Computed values

* single Cu adatom on Cu(111) with 25% of the surface-layer atoms replaced by Ti: DFT (PBEsol) (remark: not checked against measurements; the added element's arrangement is assumed) hopping diffusion barrier E_hop along the lowest-barrier direction 0.450 eV, activation energy for adatom exchange with a surface atom 0.783 eV
* isolated Mo adatom on W(110) whose top layer contains Ag at a fraction of 1/4: DFT (PBEsol) (remark: not checked against measurements; the added element's arrangement is assumed) hopping diffusion barrier E_hop along the lowest-barrier direction 2.022 eV, activation energy for adatom exchange with a surface atom 1.726 eV
* single tungsten adatom on the (0001) surface of ruthenium with quarter-monolayer sulfur coverage: r²SCAN+rVV10 (remark: not checked against measurements; the added element's arrangement is assumed) hopping diffusion barrier E_hop along the lowest-barrier direction 1.034 eV
* isolated Co adatom on a pseudomorphic Nb monolayer on Mo(110): DFT (PBEsol) (remark: not checked against measurements; functionals disagree on its spin; the added element's arrangement is assumed) hopping diffusion barrier E_hop along the lowest-barrier direction 0.534 eV